Computed values

formula & space group & system & functional & remark & result \\
\hline
RuCoGeSi (100) & P2$_1$, no. 4 & 4.6 Å slab & DFT (LDA) & - & electronic DOS in a window of about ±0.2 eV centered on the Fermi energy 1.084 states/eV per atom; maximum spin magnetic moment on a single atom 0.000 Bohr magnetons; electron spin polarization in an energy window around E$_F$ -2.36 % \\
HfTa2C3 & P-3m1 & (10-10) surface, 5.5 Å film & DFT-PBEsol & - & electronic DOS in a window of about ±0.2 eV centered on the Fermi energy 0.557 states/eV per atom \\
fcc ruthenium (111) & - & 6.5 Å slab & DFT-PBE & - & electronic DOS in a window of about ±0.2 eV centered on the Fermi energy 1.001 states/eV per atom \\
Ti$_2$TaW$_3$ (11$\bar{2}$0) & P3m1, no. 156 & 4.5 Å slab & DFT-PBEsol & - & electronic DOS in a window of about ±0.2 eV centered on the Fermi energy 1.462 states/eV per atom \\
copper(II) bromide (CuBr$_2$) & C2/m, no. 12 & 2D sheet, layer number N = 1 & PBEsol+D3(BJ) & - & electronic DOS in a window of about ±0.2 eV centered on the Fermi energy 0.907 states/eV per atom \\
AuGa2 & - & (111) film, about 14 Å thick, with Sb for the outermost Ga & DFT-PBEsol & - & electronic DOS in a window of about ±0.2 eV centered on the Fermi energy 0.348 states/eV per atom \\
HfZrSe$_2$Te$_2$ & Pm, no. 6 & 2D sheet, layer number N = 1 & DFT (LDA) & - & electronic DOS in a window of about ±0.2 eV centered on the Fermi energy 0.223 states/eV per atom \\
Ta$_4$NbC$_5$ & - & (100) thin film, approximately 9 Å thick, {211} in cubic notation, with tungsten replacing the outermost tantalum & DFT-r2SCAN & - & electronic DOS in a window of about ±0.2 eV centered on the Fermi energy 0.383 states/eV per atom \\
α-cobalt (0001) & P6$_3$/mmc, no. 194 & 4.0 Å slab & DFT (LDA) & - & electronic DOS in a window of about ±0.2 eV centered on the Fermi energy 0.893 states/eV per atom; electron spin polarization in an energy window around E$_F$ -60.92 %; maximum spin magnetic moment on a single atom 1.696 Bohr magnetons \\
TiTaC & R3m & - & DFT-PBE & - & electronic DOS in a window of about ±0.2 eV centered on the Fermi energy 0.671 states/eV per atom; average band velocity magnitude at E$_F$ 3.605 10⁵ m/s \\
LuNi2B2C & I4/mmm & - & DFT-PBEsol & - & electronic DOS in a window of about ±0.2 eV centered on the Fermi energy 0.508 states/eV per atom \\
diberyllium boride (Be$_2$B) & - & (111) thin film, around 11 angstroms thick, outermost beryllium swapped out for manganese & DFT-PBEsol & - & electronic DOS in a window of about ±0.2 eV centered on the Fermi energy 0.549 states/eV per atom; electron spin polarization in an energy window around E$_F$ -50.79 %; maximum spin magnetic moment on a single atom 2.894 Bohr magnetons \\
TaNbC2 & C2/m & (100) surface, 22.4 Å film & DFT-PBE & doubtful & electronic DOS in a window of about ±0.2 eV centered on the Fermi energy 0.341 states/eV per atom \\
Hf$_2$GaSi (100) & Pmn2$_1$, no. 31 & 7.4 Å slab & DFT-PBEsol & - & electronic DOS in a window of about ±0.2 eV centered on the Fermi energy 0.603 states/eV per atom \\
Pt$_2$GeSi (010) & P2$_1$/m, no. 11 & 5.5 Å slab & DFT-PBE & - & electronic DOS in a window of about ±0.2 eV centered on the Fermi energy 0.447 states/eV per atom \\
monteponite (cadmium oxide) & - & (001) surface plane, 7.0 Å slab & revPBE+D3(BJ) & - & electronic DOS in a window of about ±0.2 eV centered on the Fermi energy 0.051 states/eV per atom \\
W$_2$MoSi$_6$ & - & (001) thin film, ~10 Å thick ({100} of the parent tetragonal lattice) & DFT-r2SCAN & - & electronic DOS in a window of about ±0.2 eV centered on the Fermi energy 0.483 states/eV per atom \\
Ni$_2$GeSi (010) & Pmc2$_1$, no. 26 & 16.9 Å slab & DFT-PBE & - & electronic DOS in a window of about ±0.2 eV centered on the Fermi energy 0.428 states/eV per atom \\
Ti$_5$Te$_2$Se$_2$ (110) & C2/m, no. 12 & 6.7 Å slab & DFT-PBEsol & - & electronic DOS in a window of about ±0.2 eV centered on the Fermi energy 1.111 states/eV per atom \\
YZrPt2 & Amm2 & (010) surface, 5.3 Å film & DFT-PBEsol & - & electronic DOS in a window of about ±0.2 eV centered on the Fermi energy 0.756 states/eV per atom \\
epsilon-iron (0001) & - & 7.7 Å slab & rSCAN & doubtful & electronic DOS in a window of about ±0.2 eV centered on the Fermi energy 1.595 states/eV per atom \\
2H-tantalum disulfide & - & 2D sheet, 4-layer-thick film & LDA (VWN) & - & electronic DOS in a window of about ±0.2 eV centered on the Fermi energy 0.756 states/eV per atom \\
WMoN$_2$ & P3m1, no. 156 & - & DFT-r2SCAN & - & electronic DOS in a window of about ±0.2 eV centered on the Fermi energy 0.584 states/eV per atom \\
InPbTe$_2$ & - & (110) thin film, approximately 13 Å thick, {100} in cubic notation, with germanium replacing the outermost lead & DFT-PBE & doubtful & electronic DOS in a window of about ±0.2 eV centered on the Fermi energy 0.373 states/eV per atom \\